DFT results

HfMoN2 (P-6m2), (11-20) surface, 8.9 Å film by PBEsol → computed bandgap energy 0.0 eV
(001) monoclinic HfO2 surface (P2_1/c, #14), 10.3 Å film by PBEsol → computed bandgap energy 3.7 eV [lab value: bulk HfO2 (monoclinic, P21/c): band gap 5.7 eV]